First-principles data

When the etch step (*Ge)2(*GeH)GeF + HCl(g) → (*Ge)2GeClF + *GeH2 (HCl breaking the Ge-Ge dimer bond) on (2×1)-reconstructed Ge(100) surface with each dimer atom capped by a single H (1.28 nm² cell) is calculated with HSE06-D3(BJ)//r2SCAN+rVV10 (remark: r2SCAN+rVV10 missed its lab check on barriers), the Ea (from the adsorbed state) is 1.51 eV, the E(TS) − E(separated reactants) is 1.16 eV and the activation energy of the reverse reaction is 1.91 eV.
When Pnma Rh2Si(010) roughened by 0.5 monolayer of its own atoms on random lattice sites (mean of 2 samples, 80 Å² surface cell) is calculated with DFT (r2SCAN) (remark: not checked against measurements; a wider cell would probably scatter more), the fraction of reflected electrons with conserved in-plane wavevector is 0.61 and the electron band-switching probability on reflection is 0.59.